Computed values

compound & symmetry & measured & functional & remark & net moment [μB per atom] \\
\hline
FeAlO3 & Pna21 & saturation moment per atom 0.08 μB (orthorhombic, powder, approximate, spontaneous magnetization per Fe) & r2SCAN+U & - & 0.00 \\
zirconium indium boride Zr3In2B4 & P-3m1 & - & DFT (r2SCAN) & - & 0.00 \\
titanium ruthenium oxide Ti2RuO & P2_1/m & - & DFT (r2SCAN) & - & 0.00 \\
Fe3Co3Ga2 intermetallic & Amm2 & - & DFT (r2SCAN) & - & 1.75 \\
Li4ZrO3(O2) & C2/m & - & r2SCAN+rVV10 & - & 0.00 \\
Ni3Pd13Te2 & P4/mmm & - & DFT (r2SCAN) & - & 0.10 \\
Ge2N & Pm & - & DFT (r2SCAN) & - & 0.00 \\
ZnAlPO & P2 & - & r2SCAN+rVV10 & - & 0.00 \\
Ga2TaO3 & Pm & - & DFT (r2SCAN) & - & 0.00 \\
titanium vanadium technetium oxide Ti6VTc3O20 & I4_1md & - & r2SCAN+U & - & 0.13 \\
lithium chromium titanium oxide Li11Cr3Ti4O18 & C2/m & - & r2SCAN+U & - & 0.00 \\
manganese hafnium nitride MnHfN & P2_1/m & - & DFT (r2SCAN) & - & 0.00 \\
Zn4Sn5Sb6Te & F-43m & - & r2SCAN+rVV10 & - & 0.00 \\
Cu3Nb2N3S & Pca2_1 & - & r2SCAN+rVV10 & - & 0.00 \\
rubidium strontium manganese phosphide Rb2SrMn4P4 & I4/mmm & - & r2SCAN+rVV10 & - & 0.00 \\
Y2CuHfO6 & P21/c & - & DFT (r2SCAN) & - & 0.00 \\
gold vanadium antimonide Au2VSb & Pmmn & - & r2SCAN+rVV10 & - & 0.00 \\
La2NbAg intermetallic & P-1 & - & DFT (r2SCAN) & the magnetic order is undecided & 0.28 \\
Bi2Mn2O3S2 & I-4m2 & - & r2SCAN+rVV10 & - & 0.00 \\
copper gallium oxide Cu5GaO4 & P-1 & - & DFT (r2SCAN) & the magnetic order is undecided & 0.00 \\
lithium aluminum molybdenum oxide LiAlMo4O8 & F-43m & - & r2SCAN+U & - & 0.00 \\
Dy2MoO5 & P2/m & - & DFT (r2SCAN) & 4f moments left out & 0.00 \\
LiRhSn & P63/mmc & - & DFT (r2SCAN) & - & 0.00 \\
platinum rhodium oxide Pt3RhO5 & P4_2/m & - & DFT (r2SCAN) & the magnetic order is undecided & 0.27 \\
KGd2Cl4 & C2/m & - & DFT (r2SCAN) & - & 0.00 \\
MnV11N6H2 & Cm & - & DFT (r2SCAN) & the magnetic order is undecided & 0.14 \\
Hf2VRu3 intermetallic & P-3m1 & - & DFT (r2SCAN) & - & 0.00 \\
strontium carbide Sr6C & C2/m & - & DFT (r2SCAN) & the magnetic order is undecided & 0.10 \\
Cu9In5 intermetallic & P-6m2 & - & DFT (r2SCAN) & - & 0.00 \\
copper vanadium sulfide CuV2S4 & F-43m & - & DFT (r2SCAN) & - & 0.43 \\
Zr2O2Te & I4/mmm & - & DFT (r2SCAN) & - & 0.00 \\
titanium technetium oxide Ti3Tc2O10 & I4_1md & - & r2SCAN+U & - & 0.00 \\